Computed values

r²SCAN+SOC gives the (10-10) surface of Zr3RuZn2 (P-3m1) (4.0 Å film) a workfunction of 3.8 eV.